Simulation summary

At the harmonic transition-state theory on RPBE//rev-vdW-DF2 level, the reaction Ru(Me-amd)2* → Ru(Me-amd)* + Me-amd* on Ru(10-15) (Me-amd: N,N'-dimethylacetamidinate) (remark: the barrier may be too low, as DFT didn't follow the whole path; the barrier may be far too high, as the path may not begin at the reactant's lowest pose) shows a log10 of the forward rate coefficient in s⁻¹ at 200 °C of 12.6, a log10 of the forward rate coefficient in s⁻¹ at 300 °C of 12.7, a log10 of the forward rate coefficient in s⁻¹ at 400 °C of 12.8 and a base-10 logarithm of the per-site reverse rate constant in s⁻¹ at 300 °C and unit coverages of 4.5.